formula & symmetry & theory & remark & E_f [eV per atom] \\
\hline
tetragonal rubidium titanium hydride (Rb2TiH5) & P4/mmm, #123 & SevenNet-l3i5 (machine-learned potential) & - & -0.2 \\
CsAgCdS2 & P2/c & PET-OMAD-S (machine-learned potential) & - & -0.7 \\
Sc4Pd4Cu4Ga2AlIn & I-42m & r2SCAN & - & -0.6 \\
orthorhombic Ti-Ta-Cu-Pt compound TiTaCu5Pt & Pmm2, #25 & r2SCAN & - & 0.0 \\
rhombohedral magnesium zinc selenide (MgZn5Se6) & R32, #155 & MACE-MPA-0 (machine-learned potential) & - & -0.7 \\
orthorhombic calcium silver phosphide (CaAg4P2) & Cmmm, #65 & PBEsol & - & -0.3 \\
orthorhombic Ni-Cu-Al compound Ni2CuAl5 & Imm2, #44 & LDA & - & -0.3 \\
monoclinic CuAgCdSiSe2Te2 & C2, #5 & PET-OMat-S (machine-learned potential) & - & -0.3 \\
rhombohedral Cd2Zn2S3Te & R3m, #160 & r2SCAN & - & -0.7 \\
NiCu9 & Cm & MACE-MPA-0 (machine-learned potential) & - & 0.0 \\
monoclinic Ru-Pt-Ni-Al compound Ru4Pt2NiAl7 & C2/m, #12 & r2SCAN & doubtful: it includes the strain energy of another functional's geometry & -0.9 \\
rhombohedral cadmium lead telluride (Cd4PbTe5) & R-3m, #166 & r2SCAN & - & -0.4 \\
Rh2CuAl & P2/m & PBEsol & - & -0.4 \\
orthorhombic Cd2SnGeAs4 & Aem2, #39 & MS2 & doubtful: it includes the strain energy of another functional's geometry & 0.0 \\
cubic potassium molybdenum telluride (K3MoTe4) & I-43m, #217 & MACE-MPA-0 (machine-learned potential) & - & -0.6 \\
In2Ga2SnO8 & C2/m & MACE-MPA-0 (machine-learned potential) & doubtful: it relaxed to a cell whose proportions differ from the given one's by over 8% & -1.8 \\